Computed values

## TiSi (Cmmm), W_Ti defect, 1 of 16 replaced
PBE results
electronic density of states near the Fermi level (within about 0.4 eV): 0.630 states/eV per atom

## ZrSn₃Se₈ (P3̄m1)
PET-OMat-S+D3(BJ) (machine-learned potential) results
lowest zone-center optical phonon frequency (negative if imaginary): 42.02 cm^-1

## InAlN₂ (Pna2₁)
HSE06@PBE results
computed electronic band gap: 2.7 eV
measured: Al0.5In0.5N (alloy, wurtzite, P63mc): optical gap 2.56 eV (film, sputtered on sapphire, degenerate n-type 10^20-10^21 cm-3, Burstein-Moss shifted)

## BiSb₃Se₄Te₂ (Pm), 2D sheet, 1-layer
SCAN results
ionization energy: 5.8 eV